Calculated properties

compound & case & theory & remark & result \\
\hline
a-SnO₂ & reaction Sn-O + H2O → Sn-OH + H-O of one molecule with one Sn-O bond, attack on Sn bonded to 7 O, cleaving one typical 2.04 Å bond to O that links 3 Sn, at 109° and 133° to that bond & r2SCAN+rVV10 & barely checked against measurements; a learned potential made the glass; probably about 0.2 eV too low, to judge by coupled cluster on molecules; the search is unsure in glasses with a metal & energy of the activated complex relative to the free gas and the bare glass 2.27 eV \\
hydroxylated (111) surface of bixbyite-type Y₂O₃, bearing 3.1 bridging OH groups per square nanometre & reaction O-H* + Y(EtCp)3 → O-Y(EtCp)2* + EtCpH (first ligand exchange), surface supercell of 1.94 nm² & ωB97M-V//r2SCAN+rVV10 & r2SCAN+rVV10 missed its lab check on barriers & transition-state energy relative to the separated reactants -0.66 eV; Ea,rev (from adsorbed products) 0.82 eV \\
a-SiBCN containing 8 at.% H (Si₂₈B₂₄N₅₄C₈H₁₀ cell) & reaction B-C + HBr → B-Br + H-C of one molecule with one B-C bond, one typical scissile bond (1.57 Å), attack at B bearing 2 N and 1 C, leaving-group C attached to 2 B and 2 Si at 108°, 113° and 114° to the scissile bond & rev-vdW-DF2 on r2SCAN+rVV10 geometries & barely checked against measurements; the glass is a bond-switching model; other bonds change too; this glass's gap and easiest reactions may be those of defects; probably about 0.2 eV too low, to judge by coupled cluster on molecules & energy of the activated complex relative to the free gas and the bare glass 3.49 eV; activation energy relative to the molecule's lowest-energy state next to the bond 1.39 eV \\
a-GeSe & reaction Ge-Ge + CH3OH → Ge-OCH3 + H-Ge of one molecule with one Ge-Ge bond, attack on Ge bonded to 2 Se and 1 Ge at one representative 2.72 Å bond, displacing Ge bonded to 2 Se and 2 Ge at 114°, 115° and 127° to the breaking bond & PBE0-D3(BJ) on r2SCAN+rVV10 geometries & barely checked against measurements; a learned potential made the glass; probably about 0.2 eV too low, to judge by coupled cluster on molecules; includes a lasting rearrangement of the glass & energy of the activated complex relative to the free gas and the bare glass 2.09 eV \\